At the HSE06 level, Sb hopping along Si²⁺-O-Si⁴⁺ at a Si(111)/SiO2 interface, model A (across 5: Si-O-Si 130°) at -1.2% strain shows a defect formation energy relative to the atom in c-Si of 2.65 eV, a hop reaction energy (EFS − EIS) of -0.140 eV and a migration energy of 0.48 eV.
At the r2SCAN (VASP, relaxed, arrangements: 8, force limit: 0.02, mesh: 4) level, Si migration along the Si⁰-Si³⁺-O path at the Si(001)/SiO2 interface (model A, entry 1, Si-Si bond length 2.39 Å, Si-O-Si bond angle 118°) shows a defect formation energy relative to the atom in c-Si of 3.59 eV.
According to r2SCAN (CP2K, relaxed, mesh: 3), the Si⁰–Si¹⁺–O migration path for H in the thick Si(001)/SiO2 interface model H (entry 29: Si–Si distance 2.36 Å, Si–O–Si angle 145°) has a defect formation energy relative to the atom in c-Si of -0.03 eV.
At the r2SCAN (VASP, relaxed, cutoff ev: 600, force limit: 0.02, mesh: 3) level, P diffusion via the Si³⁺-NH-Si³⁺ path, with NH on the O site, at the Si(110)/SiO2 interface (model G, across site 4, ∠Si-O-Si = 125°) shows a defect formation energy relative to the atom in c-Si of 4.51 eV.